DFT results

crystal  symmetry  method  remark  mixing energy relative to Mg2Sc2Ni and In2Sc2Ni in the I4/mmm structure [meV/atom]
MgInSc2Ni  Cmcm  MACE-MPA-0 (machine-learned potential)  doubtful: the cell and its end members may not have kept one structure  -55.52